Simulation summary

Task: estimate the scalar-relativistic MP2 result for an isolated neutral Na–Sr atom pair (lowest electronic state found, head-on collision, by centre-of-mass energy) (remark: not checked against measurements).
Answer: classical turning point at 1000 eV 0.4776 Å and classical turning point at 3000 eV 0.3112 Å

Task: estimate the r²SCAN result for polar orthorhombic (Pca21) ZrO2 with Ca on 3.12% of the cation sites and compensating vacancies on 1.56% of the O sites ((111) film at +2% biaxial strain, one quasi-random Zr31CaO63 cell, uniform polarization reversal through the tetragonal structure) (remark: the same calculation in r2SCAN+rVV10 missed its lab check; real films switch at far lower fields).
Answer: intrinsic switching field from the maximum slope of the energy path, forward 5.4 MV/cm and ideal coercive field from the steepest point of the switching energy profile, backward 3.2 MV/cm